amorphous C44H36Si20 (1.624 g/cm3) | r2SCAN+rVV10 (remark: a learned potential made the glass) | Young modulus: 67.2 GPa | mean bond length ⟨d⟩: 1.802 Å | energy of formation ΔEf: 0.124 eV per atom | P: -0.74 GPa
amorphous Al67Ta33 oxide | r2SCAN+rVV10 (remark: a learned potential made the glass) | volumetric mass density: 5.274 g/cm^3 | Young modulus: 138 GPa | average cation coordination: 5.00 | mean bond length ⟨d⟩: 1.882 Å | energy of formation ΔEf: -3.14 eV per atom
amorphous 85.7TiO2–8.6Nb2O5–5.7Al2O3 (mol%) | r2SCAN (remark: a learned potential made the glass) | DC dielectric constant: 27.2
amorphous Ge20As8S72 | r2SCAN with HSE06's shift (remark: a learned potential made the glass; this method failed a lab check: Tauc gap, between like materials) | theoretical Eg (Tauc): 2.60 eV
amorphous In42Si30Mg14Zn14 oxide | r2SCAN+rVV10 (remark: a learned potential made the glass) | volumetric mass density: 4.882 g/cm^3 | Young modulus: 96.9 GPa | average cation coordination: 4.83 | mean bond length ⟨d⟩: 1.984 Å | energy of formation ΔEf: -2.31 eV per atom
amorphous 37Ta2O5–34.2HfO2–28.8ZrO2 (mol%) | r2SCAN (remark: a learned potential made the glass) | DC dielectric constant: 19.2
amorphous 53.8Ta2O5–46.2SiO2 (mol%) | r2SCAN with HSE06's shift (remark: a learned potential made the glass) | theoretical Eg (Tauc): 4.93 eV | index of refraction (n) for 633 nm light: 1.929
amorphous 76.5HfO2–23.5Al2O3 (mol%) | r2SCAN with HSE06's shift (remark: a learned potential made the glass) | theoretical Eg (Tauc): 5.61 eV | index of refraction (n) for 633 nm light: 1.964
amorphous 33.3Lu2O3–41.3HfO2–25.3ZrO2 (mol%) | r2SCAN (remark: a learned potential made the glass) | DC dielectric constant: 18.4
amorphous 58TiO2–13.6Ta2O5–23.7GeO2–4.7Nb2O5 (mol%) | r2SCAN+rVV10 (remark: a learned potential made the glass) | volumetric mass density: 4.898 g/cm^3 | Young modulus: 91.6 GPa | average cation coordination: 5.18 | mean bond length ⟨d⟩: 1.898 Å | energy of formation ΔEf: -2.88 eV per atom
amorphous 35.1In2O3–33.8SnO2–17.6ZrO2–13.5WO3 (mol%) | r2SCAN with HSE06's shift (remark: a learned potential made the glass) | theoretical Eg (Tauc): 3.21 eV | index of refraction (n) for 633 nm light: 2.115
amorphous 64.7SiO2–17.6P2O5–17.6ZrO2 (mol%) | r2SCAN with HSE06's shift (remark: a learned potential made the glass) | theoretical Eg (Tauc): 6.18 eV | index of refraction (n) for 633 nm light: 1.570
amorphous 66.4Ta2O5–27.6TiO2–6Nb2O5 (mol%) | r2SCAN (remark: a learned potential made the glass) | DC dielectric constant: 20.7
amorphous 62.5SiO2–25Y2O3–12.5CaO (mol%) | r2SCAN (remark: a learned potential made the glass) | DC dielectric constant: 10.5
amorphous 53Nb2O5–47Ta2O5 (mol%) | r2SCAN with HSE06's shift (remark: a learned potential made the glass) | theoretical Eg (Tauc): 4.17 eV | index of refraction (n) for 633 nm light: 2.121
amorphous In59Ge30Al11 oxide | r2SCAN (remark: a learned potential made the glass) | DC dielectric constant: 13.8